Simulation summary

Task: estimate the PBEsol+DMFT result for Ni<sub>3</sub>Pt<sub>5</sub>Fe<sub>2</sub> (C2/m) (-2% uniaxial strain parallel to [010]).
Answer: largest paramagnetic-state d-shell local moment at long times 2.635 μB and highest instantaneous on-site magnetic moment of the d electrons 2.844 μB

Task: estimate the PBEsol+DMFT result for Mn<sub>3</sub>B<sub>4</sub> (Immm) (under 8 GPa).
Answer: largest paramagnetic-state d-shell local moment at long times 1.378 μB, highest instantaneous on-site magnetic moment of the d electrons 2.281 μB and quasiparticle mass enhancement 1/Z 3.500